First-principles data

Calculations on Ni/Si-terminated NiSi(010) with one Ni atom 1.6 Å below the surface replaced by O (O relaxes to an off-site position, axes chosen so that b < a < c) with rev-vdW-DF2 yield a height of O above the clean surface's top atoms of 0.38 Å, a displacement of O from the lattice site of 2.03 Å, a distance from O to the nearest Si of 1.74 Å, a distance from O to the nearest Ni of 2.15 Å, a Bader charge of O of -1.54 e and a largest displacement of a host atom of 0.29 Å.